[PBEsol] Ta2AsP (Imm2), (0 1 0) surface plane, 6.8 Å thick film: electron work function = 4.83 eV
[PBEsol] elemental ruthenium, (0001) surface plane, 17.0 Å thick film: electron work function = 5.13 eV [lab value: work function = 5.4 eV (hcp, single crystal, (0001) face)]
[PBE] rhombohedral Bi (R-3m), (11-20) surface, 9.2 Å film: electron work function = 4.06 eV [lab value: Bi (R-3m): work function = 4.22 eV (photoelectric)]
[PBEsol] MgCd2O3 (P-3m1), (10-10) surface plane, 11.2 Å thick film: electron work function = 4.98 eV
[PBE] Ag2CuAl2, (001) film, about 9 Å thick ({110} on the underlying tetragonal axes), with Ni for the outermost Ag: electron work function = 4.54 eV
[PBE] TiNbC (P3m1), (11-20) surface plane, 6.2 Å thick film: electron work function = 3.30 eV
[PBEsol] tetrataenite (NiFe), (1 1 0) surface plane, 7.0 Å thick film: electron work function = 4.76 eV
[WC] Ru2CoCuAl2 (Cmmm), (100) surface, 8.2 Å film: electron work function = 4.57 eV
[PBE] β-tritin tetranitride (P63/m), (0001) surface plane, 5.2 Å thick film: electron work function = 5.50 eV
[PBEsol] TiSnS2Se2, free-standing 2D crystal (remark: doubtful): electron work function = 6.01 eV
[PBEsol] PbSnTe2 (R-3m), (11-20) surface plane, 6.8 Å thick film: electron work function = 4.39 eV
[PBEsol] HfSSe, neutral vacant Hf site in a sheet, in-plane strain εxx = εyy = +2.4%, 36 atoms per cell (remark: doubtful): electron work function = 6.15 eV
[PBEsol] HfTa2Ge6 (C222), (0 0 1) surface plane, 13.7 Å thick film: electron work function = 4.32 eV
[HSE06+D3(BJ)] In2Ga2Se3Te, substitutional As impurity at the Se site (site 3 of 3) in a sheet, doped with 16.7% arsenic (remark: doubtful): electron work function = 5.48 eV
[r2SCAN] Th2Al (I4/mcm), (1 0 1) surface plane, 11.2 Å thick film: electron work function = 3.14 eV
[PBE] WSTe (R3m), sheet, 4 layers (remark: doubtful): electron work function = 5.70 eV
[r2SCAN] NbAl5 (P6322), (10-10) surface plane, 13.0 Å thick film: electron work function = 3.95 eV
[r2SCAN] CrSi2 (I4/mmm), (110) surface, 6.5 Å film (remark: doubtful): electron work function = 4.26 eV [lab value: CrSi2 (C40, P6222): work function = 3.9 eV]
[RPBE] plumbous chloride, substitutional Te impurity at the Cl site in a sheet, doped with 4.17% tellurium (remark: doubtful): electron work function = 6.35 eV
[rev-vdW-DF2] PtPdSi2 (Pmn21), (1 0 0) surface plane, 7.1 Å thick film: electron work function = 4.98 eV
[r2SCAN] ZrTiVN3 (P3m1), (11-20) surface, 6.1 Å film: electron work function = 2.97 eV
[PW91] NbIrSi (Pnma), (1 0 0) surface plane, 12.8 Å thick film: electron work function = 4.60 eV
[PBEsol] Co2CdSi (P4/mmm), (1 1 0) surface plane, 5.9 Å thick film: electron work function = 4.55 eV
[LDA] C54 TiSi2 (Fddd), (010) surface, 8.2 Å film: electron work function = 4.71 eV [lab value: TiSi2 (Fddd): work function = 3.95 eV]